Simulation summary

According to r2SCAN, an O atom (neighbours Ga at 1.83 Å (which has 3 O), Zn at 1.99 Å (4 O), In at 2.11 Å (5 O); 2.91 Å from the defect) at an O vacancy (charge +1; the missing O was bonded to 1 In, 1 Ga and 2 Zn; nearest metals Ga at 1.9 Å, Zn at 2.0 Å, Zn at 2.3 Å, In at 2.5 Å and Zn at 3.0 Å) in amorphous InGaZnO4 generated with a cooling rate of 3 K/ps (remark: a learned potential made the glass; this form is never the stable one in HSE06) has a s-orbital spin population in the atom's PAW sphere of 0.007 electrons and a p-projected spin density integrated over the atomic PAW sphere of 0.068 electrons.
According to LAK on r²SCAN geometries, an O atom (neighbours Ga at 1.81 Å (which has 4 O), Ga at 1.84 Å (3 O), Zn at 2.03 Å (5 O); 3.06 Å from the defect) at an O vacancy holding one H (charge 0; as H on metal; the missing O was bonded to 2 Ga and 1 Zn; nearest metals Ga at 1.8 Å, Ga at 2.0 Å, Zn at 2.4 Å, Ga at 3.6 Å and Ga at 3.7 Å) in Ga-Zn-O in the amorphous phase (Ga:Zn at. ratio 1:1) (remark: a learned potential made the glass; this form is never the stable one in HSE06) has a s-orbital spin population in the atom's PAW sphere of 0.005 electrons and a p-projected spin density integrated over the atomic PAW sphere of 0.057 electrons.
According to r2SCAN, a Ga atom (neighbours O at 1.84, 1.85 and 1.88 Å; nearest metal Zn at 2.83 Å; 1.7 Å from the defect) with the most spin in its sphere at an O vacancy holding one H (charge 0; as H on metal; the missing O was bonded to 1 Ga and 3 Zn; nearest metals Ga at 1.7 Å, Zn at 2.0 Å, Zn at 2.0 Å, Zn at 2.2 Å and Zn at 3.1 Å) in Ga-Zn-O in the amorphous phase (Ga:Zn at. ratio 1:5) (remark: a learned potential made the glass; this form is never the stable one in HSE06) has a s-orbital spin population in the atom's PAW sphere of 0.081 electrons, a p-projected spin density integrated over the atomic PAW sphere of 0.097 electrons and a local d spin magnetization in the PAW sphere of 0.011 electrons.
According to HSE06 on r²SCAN geometries, an O atom (neighbours Ga at 1.81 Å (which has 4 O), Ga at 1.87 Å (5 O), Zn at 2.13 Å (4 O); 2.39 Å from the defect) at interstitial H (charge 0; as H on metal; nearest metals Zn at 1.8 Å, Zn at 1.9 Å, Zn at 2.8 Å, Zn at 3.1 Å and Ga at 3.3 Å) in amorphous Ga-Zn oxide (Ga:Zn = 2:1) (remark: a learned potential made the glass; this form is never the stable one in HSE06) has a s-orbital spin population in the atom's PAW sphere of 0.005 electrons and a p-projected spin density integrated over the atomic PAW sphere of 0.047 electrons.
At the HSE06 on r²SCAN geometries level, a Ga atom (neighbours O at 1.81, 1.84, 1.85 and 1.86 Å; nearest metal Ga at 2.84 Å; 2.88 Å from the defect) at interstitial H (charge 0; as unbonded H; nearest metals Ga at 2.2 Å, Ga at 2.9 Å, Ga at 3.0 Å, Ga at 3.1 Å and Ga at 3.1 Å) in In-Ga-O in the amorphous phase (In:Ga at. ratio 1:5) (remark: a learned potential made the glass; this form is never the stable one in HSE06) shows a s-orbital spin population in the atom's PAW sphere of -0.001 electrons, a p-projected spin density integrated over the atomic PAW sphere of -0.001 electrons and a local d spin magnetization in the PAW sphere of 0.000 electrons.
According to r2SCAN, an In atom (neighbours O at 2.10, 2.13, 2.17, 2.17 and 2.19 Å; nearest metal In at 3.16 Å; 2.13 Å from the defect) at an O vacancy (charge +1; the missing O was bonded to 3 In; nearest metals In at 1.8 Å, In at 2.1 Å, In at 2.3 Å, In at 3.1 Å and Ga at 3.3 Å) in amorphous multicomponent oxide with In, Ga and Zn cations in a mole ratio of 2:1:1 (remark: a learned potential made the glass; it may ionize in a larger cell; this form is never the stable one in HSE06) has a s-orbital spin population in the atom's PAW sphere of 0.022 electrons, a p-projected spin density integrated over the atomic PAW sphere of 0.016 electrons and a local d spin magnetization in the PAW sphere of 0.008 electrons.
At the r2SCAN level, an In atom (neighbours O at 2.14, 2.16, 2.17, 2.21, 2.24 and 2.33 Å; nearest metal Zn at 3.15 Å; 2.84 Å from the defect) at interstitial H (charge 0; as H on metal; nearest metals Zn at 1.8 Å, Ga at 2.6 Å, Zn at 2.8 Å, In at 2.8 Å and In at 3.1 Å) in amorphous In-Ga-Zn oxide (In:Ga:Zn = 4:2:3) (remark: a learned potential made the glass; the structure isn't a minimum in HSE06; this form is never the stable one in HSE06) shows a s-orbital spin population in the atom's PAW sphere of -0.002 electrons, a p-projected spin density integrated over the atomic PAW sphere of -0.002 electrons and a local d spin magnetization in the PAW sphere of 0.000 electrons.
At the LAK on r²SCAN geometries level, an O atom (neighbours Ga at 1.83 Å (which has 4 O), Ga at 1.85 Å (3 O), Zn at 2.04 Å (4 O); 2.93 Å from the defect) at an O vacancy (charge +1; the missing O was bonded to 1 In and 2 Ga; nearest metals Ga at 1.8 Å, Ga at 2.3 Å, In at 3.3 Å, In at 3.3 Å and Ga at 3.5 Å) in amorphous multicomponent oxide with In, Ga and Zn cations in a mole ratio of 1:2:1 (remark: a learned potential made the glass; this form is never the stable one in HSE06) shows a s-orbital spin population in the atom's PAW sphere of 0.005 electrons and a p-projected spin density integrated over the atomic PAW sphere of 0.051 electrons.
According to r2SCAN, an In atom (neighbours O at 2.03, 2.12, 2.12, 2.35, 2.38 and 2.54 Å; nearest metal Zn at 3.15 Å; 4.85 Å from the defect) at an O vacancy (charge +1; the missing O was bonded to 4 In; nearest metals In at 1.9 Å, In at 2.2 Å, In at 2.7 Å, In at 2.7 Å and Zn at 3.1 Å) in In-Zn-O in the amorphous phase (In:Zn at. ratio 1:1) (remark: a learned potential made the glass; it may ionize in a larger cell; this form is never the stable one in HSE06) has a s-orbital spin population in the atom's PAW sphere of 0.002 electrons, a p-projected spin density integrated over the atomic PAW sphere of 0.001 electrons and a local d spin magnetization in the PAW sphere of 0.000 electrons.
At the HSE06 on r²SCAN geometries level, an In atom (neighbours O at 2.07, 2.11, 2.23, 2.26 and 2.30 Å; nearest metal Ga at 3.14 Å; 4.44 Å from the defect) at an O vacancy (charge +1; the missing O was bonded to 1 In and 2 Ga; nearest metals Ga at 2.0 Å, In at 2.1 Å, Ga at 2.6 Å, Ga at 2.9 Å and In at 3.6 Å) in In-Ga-O in the amorphous phase (In:Ga at. ratio 2:1) (remark: a learned potential made the glass; the structure isn't a minimum in HSE06; it may ionize in a larger cell; this form is never the stable one in HSE06) shows a s-orbital spin population in the atom's PAW sphere of 0.016 electrons, a p-projected spin density integrated over the atomic PAW sphere of 0.005 electrons and a local d spin magnetization in the PAW sphere of 0.000 electrons.
According to LAK on r²SCAN geometries, a Ga atom (neighbours O at 1.80, 1.84, 1.84 and 1.88 Å; nearest metal Ga at 2.95 Å; 2.62 Å from the defect) at interstitial H (charge 0; as H on metal; nearest metals Ga at 2.1 Å, Ga at 2.5 Å, In at 2.5 Å, Ga at 2.6 Å and Ga at 3.1 Å) in In-Ga-O in the amorphous phase (In:Ga at. ratio 1:2) (remark: a learned potential made the glass; this form is never the stable one in HSE06) has a s-orbital spin population in the atom's PAW sphere of -0.001 electrons, a p-projected spin density integrated over the atomic PAW sphere of -0.003 electrons and a local d spin magnetization in the PAW sphere of -0.001 electrons.
According to HSE06 on r²SCAN geometries, an In atom (neighbours O at 2.16, 2.18, 2.19, 2.20, 2.24 and 2.45 Å; nearest metal Zn at 2.96 Å; 4.02 Å from the defect) at an O vacancy (charge +1; the missing O was bonded to 1 In and 3 Zn; nearest metals Zn at 1.6 Å, In at 2.1 Å, Zn at 2.1 Å, Zn at 2.5 Å and Zn at 3.1 Å) in amorphous In-Zn oxide (In:Zn = 1:3) (remark: a learned potential made the glass; it may ionize in a larger cell; this form is never the stable one in HSE06) has a s-orbital spin population in the atom's PAW sphere of 0.004 electrons, a p-projected spin density integrated over the atomic PAW sphere of 0.000 electrons and a local d spin magnetization in the PAW sphere of 0.000 electrons.